MeOH adsorbed on bare amorphous Al2O3, not dissociated, surface concentration 0.90E14 cm-2
functional: HSE06-D3//r²SCAN+rVV10
remark: not checked against measurements; one small patch, and a learned potential made the glass; at best metastable, as a reacted form is lower in r2SCAN+rVV10
E_ads (negative for stable adsorption): -1.42 eV

adsorbed CH3NH2 on θ-CuAl2(101) with mixed Al/Cu termination
functional: detailed balance with unit sticking on rev-vdW-DF2
remark: this method missed its lab check on binding energies
log10 of the thermal desorption rate constant k_des in s⁻¹ at 200 °C: 5.9
log10 of the thermal desorption rate constant k_des in s⁻¹ at 300 °C: 7.7
log10 of the thermal desorption rate constant k_des in s⁻¹ at 400 °C: 8.9

gaseous InMe2(NH2), name: amidodimethylindium
functional: binary-encounter-Bethe (BEB) theory on G0W0 levels//ωB97X-D3(BJ)
remark: not checked against measurements
electron kinetic energy at the ionisation cross-section peak (E_peak): 74 eV

non-crystalline In–Ga–Zn oxide with [In]:[Ga]:[Zn] = 3:1:1, Ga atom (bonded to 4 O; 3.92 Å from the defect) at an O vacancy (charge +2; the missing O was bonded to 4 In; nearest metals In at 2.2 Å, In at 2.5 Å, In at 2.6 Å, In at 2.7 Å and In at 3.1 Å)
functional: HSE06 on r²SCAN geometries
remark: such values missed their lab check; a learned potential made the glass
quadrupole interaction constant C_Q of the ⁷¹Ga nucleus: -12.7 MHz

S diffusion along the Rh(111)/O-terminated α-quartz SiO2(0001) coincidence interface, lattices matched 13:4 by surface cells, in-plane rotation 13.9°, SiO2 lattice strained to fit by -1.5% and -1.5%
functional: RPBE
remark: the same calculation in r2SCAN missed its lab check; an idealized interface
ΔE_seg (reference: most stable solute site in bulk Rh, negative = segregation favored): -2.07 eV

diamond cubic Si [Fd-3m, cubic], complex formed by a substitutional platinum dopant and a substitutional tin dopant, charge -1, spin 1/2, about C1 symmetry, nucleus: Si with 1 Pt at 2.31 Å and 3 Si at 2.33 to 2.37 Å, 2.31 Å from the atom with the most spin
functional: r²SCAN on HSE06 geometries
remark: sensitive to the k-mesh
spin-up minus spin-down electron count in the atom's Voronoi cell: 0.167 electrons

monoclinic (P21/c) ZrO2 with Sr on 3.12% of the cation sites, compensating vacancies on 1.56% of the O sites and uncompensated vacancies on 3.12% of the O sites, stress-free, one quasi-random Zr31SrO61 cell
functional: DFT-LDA
remark: not checked against measurements
ΔE relative to the polar Pca2_1 phase: -19.5 meV per formula unit

hydrogenated amorphous silicon carbonitride (SiCN:H) with 21% H (modelled as Si46N32C26H28), reaction Si-N + H2 → Si-H + H-N of one molecule with one Si-N bond, at one 1.84 Å bond picked for a low product, with the attacked Si bonded to 1 N and 3 C, and the leaving N to 3 Si at angles of 84° and 132° to the bond
functional: PBE0-D3(BJ) on r²SCAN+rVV10 geometries
remark: barely checked against measurements; the glass is a bond-switching model; this glass's gap and easiest reactions may be those of defects; probably about 0.2 eV too low, to judge by coupled cluster on molecules
transition-state energy relative to the gas-phase molecule and pristine glass: 1.18 eV
activation energy relative to the molecule's lowest-energy state next to the bond: 1.30 eV

dissociation of adsorbed CH3CH2NH2 into adsorbed CH2CH2NH2 and H on the Co/Si-terminated CoSi2(110) surface
functional: harmonic transition-state theory on optB88-vdW//rev-vdW-DF2
remark: the same calculation in rev-vdW-DF2 missed its lab check on barriers
log₁₀ of the forward rate constant k_f (s⁻¹) at 200 °C: 1.8
log₁₀ of the forward rate constant k_f (s⁻¹) at 300 °C: 3.5
log₁₀ of the forward rate constant k_f (s⁻¹) at 400 °C: 4.8
log10(k_rev/s⁻¹) at 300 °C, per site at unit coverages: 4.2
log10 of the reaction probability per gas-surface collision at 300 °C: -2.9

TaSi2 [P6222], V migration by the vacancy mechanism, on Ta's site, paired with a vacancy of Ta, rich limits set by the pure elements or spontaneous vacancies, ignoring other compounds
functional: PBEsol on r²SCAN geometries
remark: the same calculation in r2SCAN missed its lab check; an upper bound; diffusion in real samples may be far faster
diffusion activation energy at the equilibrium vacancy concentration under Ta-rich conditions: 8.80 eV
diffusion activation energy at the equilibrium vacancy concentration under Si-rich conditions: 7.06 eV

unmodified aluminum (111), ordered monolayer of the alkyne C20H38 (R-C≡CH → RCC* + ½ H2, R = octadecyl)
functional: BEEF-vdW on rev-vdW-DF2 geometries
remark: this kind of calculation missed its lab check
most favourable monolayer density in terms of energy per molecule (of 3.63, 4.15 and 4.84): 3.63 molecules/nm²

hydroxylated m-HfO2(-111) surface (OH coverage: 2.3 nm⁻² terminal, 2.3 nm⁻² bridging), band of the O-H stretch of hydrogen-bonded OH bonded to two Hf (one mode per cell) at the reacting site after the step O-H* + RuCp2 → O-Ru(C5H5)* + CpH, 1.3 nm² supercell
functional: GGA-PBEsol
remark: not checked against measurements; the product may have lower forms
infrared intensity I_⊥ (per cell, field perpendicular to the surface plane): 28 km/mol